Simulation summary

According to r2SCAN, Br substituting for Se in a sheet of Zr2VSe6 (1 in 24) has a WF of 5.71 eV.
At the HSE06 level, the (010) face of CaMg₅Pt₆ intermetallic in Cmmm, #65 (19.1 Å thick) shows a WF of 3.95 eV.
According to r2SCAN, the (001) surface of CaCo4In6 in I-42m (14.3 Å film) has a WF of 4.47 eV.
According to r2SCAN+SOC, the (101̄0) face of Zr₃PtPd₂Al₃ intermetallic in P6̄2m, #189 (17.9 Å thick) has a WF of 3.59 eV.
At the r2SCAN level, the (101) face of AuCuIn₄ intermetallic in P4/mmm, #123 (7.4 Å thick) shows a WF of 4.05 eV.
According to LDA, the (100) surface of NbIr8 in I4/mmm (8.2 Å film) has a WF of 4.49 eV.
At the PBEsol level, the (110) face of Ru₂Rh₂NiAl₅ intermetallic in P4mm, #99 (4.2 Å thick) shows a WF of 4.84 eV.
According to r2SCAN+rVV10, the (010) face of MoRuNi intermetallic in P2₁/m, #11 (4.2 Å thick) has a WF of 4.82 eV.
At the PBEsol level, a (010)-oriented RuAsSe surface in P2₁/c, #14 (9.1 Å thick) shows a WF of 4.70 eV.
At the HSE03+SOC level, the (10-10) surface of BaAg2Al in P63/mmc (4.0 Å film) shows a WF of 3.36 eV.
According to PBEsol, the (101̄0) face of molybdenum chromium ruthenium nitride Mo₂CrRuN₄ in P3̄m1, #164 (7.3 Å thick) (remark: doubtful) has a WF of 4.86 eV.
At the PBEsol level, the (100) face of calcium hafnium tantalum nitride Ca₃Hf₂TaN₆ in C2/m, #12 (13.9 Å thick) shows a WF of 2.03 eV.
According to rVV10, a freestanding sheet of titanium manganese sulfide TiMn₂S₆ in C2/m, #12 (layer count 1) has a WF of 5.88 eV.
At the BEEF-vdW level, the (11-20) surface of MnCuGa in P63/mmc (8.2 Å film) shows a WF of 4.75 eV.
According to r2SCAN, a (100)-oriented CaFePN surface in P4/nmm, #129 (5.4 Å thick) has a WF of 3.55 eV.
According to r2SCAN, the (11-20) surface of Hf4AuSnN2 in P-6m2 (8.1 Å film) has a WF of 3.62 eV.
At the r2SCAN+rVV10 level, the (010) face of palladium antimonide Pd₃Sb₂ in Ibam, #72 (5.4 Å thick) shows a WF of 4.40 eV.
At the LDA level, the (010) face of scandium zirconium germanide ScZrGe₄ in Amm2, #38 (7.6 Å thick) shows a WF of 4.26 eV.
At the r2SCAN+SOC level, a (100)-oriented Hf₂Nb₃C₂N₃ surface in C2/m, #12 (13.8 Å thick) shows a WF of 4.61 eV.
At the r2SCAN+SOC level, the (010) face of indium gold arsenide InAuAs₂ in C2/m, #12 (7.4 Å thick) shows a WF of 4.63 eV.
According to r2SCAN, the (101̄0) face of CaMgSc₂Zn₄ intermetallic in R3̄m, #166 (4.1 Å thick) has a WF of 3.24 eV.
At the r2SCAN level, the (110) surface of ReGaSi in P4/nmm (11.2 Å film) shows a WF of 4.35 eV.
According to SG4, the (101̄0) face of La₄AuAg₂Ga intermetallic in R3̄m, #166 (7.6 Å thick) has a WF of 2.81 eV.
At the LDA level, the (100) face of FePt₃ intermetallic in I4/mmm, #139 (3.9 Å thick) shows a WF of 5.49 eV.
At the r2SCAN+D3(BJ)-ATM level, the (100) face of Ti₂TaNb₃ intermetallic in P1̄, #2 (10.4 Å thick) shows a WF of 3.94 eV.
At the PBEsol level, the (101) surface of LaSc5Al4 in P4/mmm (13.2 Å film) shows a WF of 3.61 eV.
At the r2SCAN+SOC level, the (100) surface of V7Ru in I4/mmm (10.5 Å film) shows a WF of 4.79 eV.
At the LDA level, the (010) face of niobium cobalt boride NbCoB₂ in Pnma, #62 (7.9 Å thick) shows a WF of 4.59 eV.
According to PBEsol, a (010) film of Pt5In (about 8 Å thick ({110} on the underlying cubic axes), with Rh for the outermost Pt) has a WF of 4.61 eV.
At the HSE06 level, the (010) face of silver tin telluride Ag₂SnTe₃ in Fdd2, #43 (6.8 Å thick) shows a WF of 5.22 eV.
At the r2SCAN+SOC level, a (100)-oriented beta-MoB surface in Cmcm, #63 (4.7 Å thick) shows a WF of 4.29 eV.
At the mBEEF level, the (001) face of strontium rhodium arsenide SrRhAs in P2₁3, #198 (13.0 Å thick) shows a WF of 3.48 eV.